Simulation summary

Compound; Symmetry; Method; Result
Y2MgRu; P4/mmm; r²SCAN; resistivity–mean free path product along the worst axis 22.4 ×10⁻¹⁶ Ω m²
Sc8MgIr2; C2/m; r²SCAN; resistivity–mean free path product along the worst axis 55.0 ×10⁻¹⁶ Ω m²
UWC2; Pnma; r²SCAN; resistivity–mean free path product along the worst axis 53.6 ×10⁻¹⁶ Ω m²
Nb2AuAl; P4/mmm; r²SCAN; resistivity–mean free path product along the worst axis 18.4 ×10⁻¹⁶ Ω m²
Li2B24C; P-4n2; r²SCAN; resistivity–mean free path product along the worst axis 49.4 ×10⁻¹⁶ Ω m²
SrSn; Cmcm; r²SCAN; resistivity–mean free path product along the worst axis 68.0 ×10⁻¹⁶ Ω m²
Sc2Zn3Sn3; Pmmm; r²SCAN; resistivity–mean free path product along the worst axis 15.0 ×10⁻¹⁶ Ω m²
Zr2TiPdN; P4/mmm; r²SCAN; "resistivity–mean free path product along the worst axis 14.0 ×10⁻¹⁶ Ω m²; spin polarization of the current -11 %"